Calculated properties

With r²SCAN+rVV10, we obtain for the added Ni atom (originally bonded to 3 Ni) carrying 2 Cl and 1 CO on Ni(111) with an adatom (1.30 nm² cell) (remark: a state may be metastable) a Bader charge q of the nickel atom of 0.55 e, a Σq_Bader over the ligands of -1.72 e, an outward displacement of the Ni atom of 0.07 angstrom, a minimum Ni-surface bond length of 2.26 angstrom and a residual coordination number of the Ni atom to the surface of 3.
Calculations on a W atom (in Cl5W; bonded to 5 Cl, and to Co and Si of the surface) of reacted WCl6 (split into Cl5W (on Co and Si) and Cl (on Si)) on clean CoSi2(111) surface with Si–Co–Si trilayer termination (coverage 0.91 per nm²) with RPBE ΔSCF on r²SCAN+rVV10 geometries (remark: its lab check passed, but had no case like this; its calibration, in a metal, may not carry over; other products may be lower; less sure for a transition metal in a compound) yield a W 4f7/2 core-level binding energy relative to E_F (calibrated against one experimental peak) of 32.39 eV.
Calculations on the Li_{i}–Ag_{Zn} center in wurtzite ZnO (P6_3mc) (charge 0, Cs symmetry, local vibrational mode: the highest of 6) with PBEsol at r²SCAN's lattice (remark: its lab check passed, but had no case like this) yield a harmonic frequency ω of 725 cm-1.
With r²SCAN with half a core hole, we obtain for an O atom (neighbours Ga at 1.96 Å (which has 4 O), In at 2.22 Å (5 O), In at 2.27 Å (5 O), In at 2.30 Å (6 O); 2.42 Å from the defect) at an O vacancy (charge +2; the missing O was bonded to 4 In; nearest metals In at 2.2 Å, In at 2.4 Å, In at 2.6 Å, Ga at 2.7 Å and In at 2.8 Å) in amorphous indium gallium zinc oxide with an atomic ratio of In:Ga:Zn = 2:3:1 (1 eV broadening, energy scale calibrated to ZnO's measured peak) (remark: not checked against measurements; a learned potential made the glass) an O K-edge absorption cross section at the 1st of 4 peaks of 1.63 Mb, an absolute height of the 2nd of 4 peaks in the oxygen K-edge absorption spectrum of 0.74 Mb, an O K-edge XANES intensity at the top of peak 3 of 4 (as a cross section) of 0.51 Mb and an absolute height of the 4th of 4 oxygen K-edge XAS peaks of 0.51 Mb.
With r²SCAN+rVV10, we obtain for the reaction Sb(CH3)3(g) → Sb(CH3)2* + CH3* (dissociative adsorption) at the two atoms of one dimer (bare As and bare As) on bare (001) face of GaAs with the β-type centered (4×4) reconstruction (the dimer is the middle one of its block, 1.28 nm² cell) a difference in zero-point energy between the transition state and the adsorbed state of -0.08 eV, a zero-point vibrational energy (ZPVE) correction to the TS energy, relative to the separated reactants of -0.05 eV and a zero-point energy correction to the adsorption energy before reaction of 0.03 eV.
Calculations on the N_{O}–F_{O} center in theta-Al2O3 (charge -1, spin 1/2, on the O site with 3 Al at a mean 1.83 Å and the O site with 4 Al at a mean 1.93 Å, about C1 symmetry, nucleus: O with 4 Al at 1.80 to 1.98 Å, 1.8 Å from the atom with the most spin) with DD-PBE0 on HSE06 geometries (remark: this charge is never the stable one) yield an a_iso(¹⁷O) of -73.5 MHz, an axial component of the ¹⁷O hyperfine tensor, (A∥ − A_iso)/2 of -4.95 MHz, a quadrupolar coupling constant χ of oxygen-17 of -0.35 MHz and an atomic spin population (Voronoi partitioning) of 0.046 electrons.
Calculations on C2H5-precovered Ru(10-15) (5.9 C2H5 per nm²) with adsorbed HCOOH (1.35 nm² cell) with rev-vdW-DF2 (remark: this method missed its lab check on clean surfaces; the layer rearranges into a higher form than its reference, and a lower one may exist; the layer has a lower arrangement that the search missed; the search may have missed a lower arrangement of the layer) yield an adsorption energy, with more negative values meaning stronger binding of -0.48 eV.
Calculations on the In_{Ga}–Ca_{Ga} center in beta-Ga2O3 (C2/m) (charge +1, spin 1, on the Ga site with 6 O at a mean 2.00 Å and the Ga site with 6 O at a mean 2.00 Å, about C1 symmetry, nucleus: O with 2 Ga at 1.90 to 2.07 Å and 1 Ca at 2.31 Å, 3.67 Å from the atom with the most spin) with r²SCAN on HSE06 geometries (remark: in a test radical the isotropic part was over 25% off the all-electron value) yield an a_iso(¹⁷O) of -45.9 MHz and an axial component of the ¹⁷O hyperfine tensor, (A∥ − A_iso)/2 of -53.9 MHz.
With B3LYP-D4/C-PCM, we obtain for the first transition state in the aqueous cleavage of the Ge-O bond of Ge(OH)3-OSiH3 (a cluster model of SiGe's oxide) by HF (6 further explicit waters, etchant at 1 mol/L, associative path; at this point: Ge-F forms) a Ge–O distance to the leaving group of 1.778 angstrom, a magnitude of the imaginary frequency ν‡ of 84 cm-1, an internuclear distance of the nascent Ge–F bond of 2.545 angstrom and an angle of the bond being formed to the leaving-group bond of 173 deg.
With r²SCAN on r²SCAN+rVV10 geometries, we obtain for an unsupported 6-cation-layer Hf0.5Zr0.5O2 (-111) slab cleaved from the monoclinic P21/c phase (Hf and Zr in alternate planes, bare, doped with 1 Ce for Hf per 44 Å² cell, dopants in the second cation layer) (remark: not checked against measurements) a Ce solution energy with fluorite CeO2 as the Ce source and monoclinic HfO2 as the sink of 0.884 eV per Ce and a vacuum-level offset of the doped film minus that of the undoped film (dopant-side face relative to the opposite face) of -0.04 eV.
Calculations on Pd migration by the vacancy mechanism in OsAl (Pm-3m) (on Os's site, paired with a vacancy of Os, rich limits set by the pure elements or spontaneous vacancies, ignoring other compounds) with PBEsol on r²SCAN geometries (remark: the same calculation in r2SCAN missed its lab check; an upper bound; diffusion in real samples may be far faster) yield a diffusion activation energy at the equilibrium vacancy concentration under Os-rich conditions of 4.33 eV and a diffusion activation energy at the equilibrium vacancy concentration under Al-rich conditions of 3.62 eV.
With GGA-PBEsol, we obtain for Sr-doped polar orthorhombic Hf0.75Zr0.25O2 (Pca2₁) with Sr on 6.25% of cation sites and charge-compensating vacancies on 3.12% of O sites (stress-free, one quasi-random Hf23Zr7Sr2O62 cell, uniform polarization reversal with the polar and spacer layers swapping roles) (remark: not checked against measurements) a transition-state energy for polarization switching, relative to the initial polar state of 60.9 meV per formula unit, an E_reversed − E_initial (dopants fixed in place) of 54.2 meV per formula unit and a P_s = ΔP/2 along the c axis of 46.0 μC cm⁻².
With rev-vdW-DF2, we obtain for Ni(CO)4* on Al/Ni-terminated NiAl(110) precovered with 4.3 C2H5/nm² (0.94 nm² cell) (remark: the layer rearranges into a higher form than its reference, and a lower one may exist) a nearest-neighbor distance from adsorbate Ni to surface Ni of 2.54 angstrom, a minimum adsorbate–surface Ni–Al distance of 2.65 angstrom, a minimum adsorbate–surface C–Ni distance of 1.79 angstrom, a longest Ni-C bond length in the adsorbate of 2.20 angstrom and a longest C-O bond length in the adsorbate of 1.18 angstrom.
With rev-vdW-DF2, we obtain for Ni(CH2CHCH2)2* on Ni/Si-terminated NiSi(111) precovered with 1.7 CH2CHCH2/nm² (1.16 nm² cell) (remark: this method missed its lab check on clean surfaces; the layer rearranges into a higher form than its reference, and a lower one may exist) an adsorption energy, with more negative values meaning stronger binding of -2.14 eV.
Calculations on an O vacancy near the o-HfO2(100)/a-SiO2 interface (4.5 Å into the orthorhombic HfO2 from interface 2, at a site bonded to 3 Hf) with HSE (remark: one site in one model) yield a total spin magnetization in charge state +2 of 0.00 μB and a nearest Hf–Hf spacing across the vacancy for q = +2 of 3.78 angstrom.
With r²SCAN, we obtain for an O atom (bonded to 2 Ga and 1 Zn; 2.72 Å from the defect) at an O vacancy holding one H (charge -1; as H on metal; the missing O was bonded to 2 Ga and 1 Zn; nearest metals Ga at 1.4 Å, Ga at 1.6 Å, Zn at 1.7 Å, Zn at 3.2 Å and Zn at 3.3 Å) in amorphous Ga-Zn mixed oxide with a molar Ga-to-Zn ratio of 1:5 (remark: not checked against measurements; a learned potential made the glass; it may ionize in a larger cell; metals trap two of the electrons, and in HSE06 such forms are almost never as stable as charge +1; without the cell's charged background, about 0.2 eV higher per unit of positive charge; with the core hole its sign may differ) a ΔE_B(O 1s, initial state) with respect to the pristine-film O average of -0.11 eV and an initial-state O 1s core-level binding energy shift relative to the same atom in the defect-free structure of -0.29 eV.